Al diffusion along the coincidence interface of Cu(111) with N-terminated wurtzite AlN(000-1), 13:9 lattice match, 13.9° rotation, strains of -2.2% and -2.2% in AlN by RPBE (remark: the same calculation in r2SCAN missed its lab check; an idealized interface; the cell's two interfaces act on each other across the thin layer) => substitutional aluminum energy relative to the most stable aluminum state there 0.09 eV, relative stability of the Al_Cu–V_Cu pair (energy above the most stable Al state there) 0.00 eV, interstitial or interstitialcy Al defect energy, with the most stable Al state there as zero 0.35 eV